Al2AuZn3 (R-3m, #166), constrained to the Mg2AuZn3 lattice | r2SCAN | ⟨dNN⟩ 2.725 Å | mean distance between the aluminum site and the 16 closest atoms 3.081 Å
CoPtRu2Al4 (P4mm), on the lattice of CoPtNi2Al4 | PBEsol | ⟨dNN⟩ 2.483 Å | mean distance between the ruthenium site and the 8 closest atoms 2.512 Å
TiSn3SSe7 (Pm, #6), -2.4% biaxial strain parallel to (001), zero out-of-plane strain | r2SCAN+D3(BJ) | ⟨dNN⟩ 2.599 Å | minimum first-shell distance around Ti 2.407 Å | maximum first-shell Ti–neighbour separation r_max 2.632 Å
WNI, sheet | PBEsol | ⟨dNN⟩ 2.373 Å | thickness t measured between outermost atomic centres 5.428 Å | unit-cell edge length a 3.547 Å | mean distance between the tungsten site and the 4 closest atoms 2.044 Å